Pd1 V2 (P4/nmm, tetragonal), at 2 GPa; PBEsol; lowest zone-centre optic mode frequency (negative when imaginary): 90.61 cm⁻¹
Al1 As1 In2 P2 (P-3m1, trigonal); r2SCAN; lowest zone-centre optic mode frequency (negative when imaginary): 74.16 cm⁻¹
Al1 As6 Ga5 (P3m1, trigonal); r2SCAN; lowest zone-centre optic mode frequency (negative when imaginary): 39.76 cm⁻¹; lattice thermal conductivity at room temperature, averaged over x, y and z: 32.21 W/mK; lattice thermal conductivity κ_⊥ (normal to c) at room temperature: 37.01 W/mK; average lattice thermal conductivity of the isotopically pure crystal at room temperature: 32.81 W/mK
Hg5 S4 Se1 (Imm2, orthorhombic); PBEsol; lowest zone-centre optic mode frequency (negative when imaginary): 20.63 cm⁻¹; lattice thermal conductivity at room temperature, averaged over x, y and z: 1.031 W/mK; average lattice thermal conductivity of the isotopically pure crystal at room temperature: 1.033 W/mK